First-principles data

hexagonal La₂O₃ [P3̄m1, #164], copper replacing lanthanum (Cu_La), charge -1, spin 1/2, about Cs symmetry, nucleus: La with 7 O at 2.36 to 2.82 Å, 4.03 Å from the atom with the most spin, mean of 2 alike / DD-PBE0 on HSE06 geometries (remark: hardly checked against measurements for such a metal; the isotropic part lacks core polarization) / ¹³⁹La isotropic hyperfine coupling constant 9.66 MHz / lanthanum-139 axial hyperfine parameter b (with A∥ = a + 2b) 1.98 MHz
m-HfO₂, vacancy–lutetium defect pair (V_O–Lu_Hf), charge +1, on the O site with 3 Hf at 2.04 to 2.14 Å, atom: O with 2 Hf at 1.99 to 2.10 Å and 1 Lu at 2.21 Å, 2.2 Å from the defect / DFT (r2SCAN) / O Bader charge q (ground state) -1.32 e / Bader charge difference Δq of O (defective minus pristine crystal) -0.02 e
α-cristobalite SiO₂(101) with 4.9 single Si-OH groups per nm², reaction O-H* + Co(MeCp)2 → O-Co(MeCp)* + MeCpH (first ligand exchange), 1.63 nm² supercell / rev-vdW-DF2//r2SCAN+rVV10 (remark: r2SCAN+rVV10 missed its lab check on barriers; a spin crossing wasn't calculated) / surface reaction barrier from the adsorbed reactant, E_act 0.97 eV / apparent barrier referenced to separated reactants 0.25 eV / barrier for the back reaction out of an intermediate 0.17 eV
SrZrO₃-based perovskite alloy with 1 Al on the Zr sublattice and 1 F on the O sublattice per 8 formula units, minimum-energy configuration among those sampled, fully optimized, P1 symmetry, a ≤ b ≤ c in pseudocubic notation / DFT-PBEsol (remark: the same calculation in r2SCAN+rVV10 missed its lab check; the cell is polar, so this may be a frozen ferroelectric's response) / soft-mode frequency (E ∥ a) 222 1/cm / polar soft-mode frequency ωSM along b 209 1/cm / soft TO mode frequency for E ∥ c 201 1/cm / Δε_soft/ε_ion along a 0.08 / relative contribution of the soft mode to the lattice dielectric constant along b 0.09 / relative contribution of the soft mode to the lattice dielectric constant along c 0.10
gas-phase ligand exchange SiH(CH3)3 + Si(CH3)3(N(CH3)2) → SiH(CH3)2(N(CH3)2) + Si(CH3)4 / r2SCAN-D4//ωB97X-D3(BJ) (remark: not checked against measurements) / enthalpy of activation at 298 K (singlet pathway, from separated reactants) 228.4 kJ mol⁻¹
clean GaAs(110) surface after uptake of 11.8 H atoms/nm², 1.35 nm² supercell / RPBE//r2SCAN+rVV10 (remark: a rebuilt layer, which a real surface needn't reach; r2SCAN+rVV10 missed its lab check on level shifts) / ΔE_vac vs. the unmodified surface (referenced to the potential deep in the slab) 0.28 eV
amorphous In-Ga oxide (In:Ga = 1:1), O atom (bonded to 1 In and 2 Ga; 3.32 Å from the defect) at an O vacancy (charge +2; the missing O was bonded to 2 In and 1 Ga; nearest metals In at 1.9 Å, In at 2.3 Å, Ga at 2.6 Å, Ga at 3.1 Å and In at 3.2 Å) / LAK on r2SCAN geometries (remark: such values missed their lab check; a learned potential made the glass) / C_Q (e²qQ/h) of ¹⁷O 5.38 MHz
amorphous Ga-Zn-O with Ga:Zn = 5:1, O atom (bonded to 2 Ga; to 3 Ga without the defect; 2.42 Å from the defect) at an O vacancy (charge +2; the missing O was bonded to 3 Ga; nearest metals Ga at 1.9 Å, Ga at 2.8 Å, Ga at 2.9 Å, Ga at 3.1 Å and Ga at 3.6 Å) / LAK on r2SCAN geometries (remark: such values missed their lab check; a learned potential made the glass; includes a lasting rearrangement of the glass) / C_Q (e²qQ/h) of ¹⁷O 5.23 MHz